DFT results

Calculations on one impact of a neutral 50 eV Ar atom on freestanding 1L h-BN (incident at 75° from the normal, on a line that passes 1.94 Å from N at the top and 1.56 Å from B at the top, slab at 0 K) with r2SCAN molecular dynamics (remark: not checked against measurements; one trajectory, not a mean) yield a kinetic energy of the reflected Ar of 45.72 eV, a share of its energy that the reflected Ar keeps of 91.4 %, an exit angle of the reflected Ar (from the normal) of 76 degrees and a scattering angle of the reflected Ar (from its incident direction) of 29 degrees.

With r2SCAN molecular dynamics, we obtain for one impact of a neutral 50 eV Ar atom on bare Cu(111) (incident at 55° from the normal, on a line that passes 1.26 Å from Cu at the top and 0.38 Å from Cu at the top, slab at 0 K) (remark: one trajectory, not a mean) a kinetic energy of the reflected Ar of 33.70 eV, a share of its energy that the reflected Ar keeps of 67.4 %, an exit angle of the reflected Ar (from the normal) of 55 degrees and a scattering angle of the reflected Ar (from its incident direction) of 70 degrees.

With r2SCAN molecular dynamics, we obtain for one impact of a neutral 50 eV Ar atom on uncovered Ru(0001) substrate (incident along the normal, aimed at a point 0.1 Å from the middle of the widest gap between the top atoms, on a line that passes 1.46 Å from Ru at the top and 1.58 Å from Ru at the top, slab at 0 K) (remark: one trajectory, not a mean) a kinetic energy of the reflected Ar of 5.07 eV, a share of its energy that the reflected Ar keeps of 10.1 %, an exit angle of the reflected Ar (from the normal) of 2 degrees and a scattering angle of the reflected Ar (from its incident direction) of 178 degrees.

With r2SCAN molecular dynamics, we obtain for one impact of a neutral 25 eV Ar atom on clean monoclinic HfO₂(-111) surface (incident at 55° from the normal, on a line that passes 1.80 Å from Hf 1.2 Å below the top and 1.58 Å from O 0.4 Å below the top, slab at 0 K) (remark: not checked against measurements; one trajectory, not a mean) a kinetic energy of the reflected Ar of 6.46 eV, a share of its energy that the reflected Ar keeps of 25.8 %, an exit angle of the reflected Ar (from the normal) of 49 degrees and a scattering angle of the reflected Ar (from its incident direction) of 82 degrees.